Computed values

[r²SCAN+rVV10] tetragonal InPdMg2 (space group P4/mmm, tetragonal): flat-surface solar absorptance = 22 %, −ε1/ε2 at 532 nm = 0.83, R at 532 nm = 68 %, T_vis (daylight, 10 nm thick film) = 28 %, polarization-dependent reflectance difference (532 nm) = 19 points, plasma frequency anisotropy ωp,mid/ωp,max along the principal axes = 0.92
[r²SCAN+rVV10] monoclinic Cd2Sr2As3 (space group C2/m, monoclinic): atomic volume = 26.1 Å³ per atom